First-principles data

* LaCuO3 (R-3c), -0.5% (10-10) biaxial strain: r2SCAN electronic DOS in a window of about ±0.2 eV centered on the Fermi energy 0.254 states/eV per atom, strain-induced change in total energy 0.445 meV/atom, mean in-plane stress (negative in compression) -1.300 GPa
* Ba4SSe3 (Cmmm), +2.4% biaxial strain in the (100) plane, other dimensions held: PBEsol strain-induced change in total energy 11.35 meV/atom, mean in-plane stress (negative in compression) 2.094 GPa
* MgZn3S2Te2 (Pm): HSE06 calculated lowest direct bandgap 1.668 eV
* NaAlSe2 (R-3m): PBEsol+D3 Debye characteristic temperature from elastic data 358.6 K
* MoCu3 (Fm-3m): HSE06 (remark: without LO-TO splitting) highest Γ-point phonon frequency 230 cm-1
* Al2Se5 (I4/m): PBEsol (remark: doubtful) directional harmonic mean hole mass ⟨1/mh*⟩⁻¹ 0.693 m_e
* BaW2Se6 (C2/m): PBEsol (remark: doubtful) directional harmonic mean hole mass ⟨1/mh*⟩⁻¹ 0.338 m_e
* YZrN2 (C2/m): HSE06 calculated E_gap 0.00 eV
* rocksalt TiN, (111) in-plane biaxial strain of +2.4%, no out-of-plane cell relaxation: HISS electronic DOS in a window of about ±0.2 eV centered on the Fermi energy 0.328 states/eV per atom, Fermi velocity averaged over the Fermi surface 9.150 10⁵ m/s, strain-induced change in total energy 25.20 meV/atom, mean in-plane stress (negative in compression) 17.20 GPa
* Pd7Cd (Fm-3m), uniaxial strain ε = +2.4% along [110]: PBEsol average volume per atom 15.1 Å³/atom
* TaMoIr10 (C2/m): PET-OMat-S (machine-learned potential) S-wave velocity of the polycrystalline material 3.072 km/s, Debye characteristic temperature from elastic data 413.5 K
* BaCaCu4In2 (Pmm2): HSE06 E_form -0.18 eV atom⁻¹
* Ba2AlNbO6 (P4/mmm): r2SCAN (remark: doubtful) directional harmonic mean hole mass ⟨1/mh*⟩⁻¹ 1.445 m_e
* Ba3SrTa2O9 (P-3m1), +2.4% (10-10) biaxial strain: HSE06 lowest zone-center optical phonon frequency (negative if imaginary) -89.58 cm-1
* HgZn3S4 (P-43m): HSE06 calculated E_gap 2.41 eV
* ScTi5 (P-62m): RPA@r2SCAN E_form 0.03 eV atom⁻¹